Computed values

compound & case & functional & remark & core-level C 1s binding energy (from the vacuum level of the adsorbate-free surface, calibrated to one measured line) [eV] \\
\hline
aminated m-HfO2(001) (3.8 μ-NH2 nm⁻², 3.8 μ-OH nm⁻²) & C atom (bonded to 3 H and N; one of 8 alike) of intact adsorbed Hf(NMe2)4, θ = 0.95 nm⁻² & r2SCAN ΔSCF on r2SCAN+rVV10 geometries & its lab check passed, but had no case like this; the surface is metastable, as it has a lower form; at best metastable, as a reacted form is lower & 289.46 \\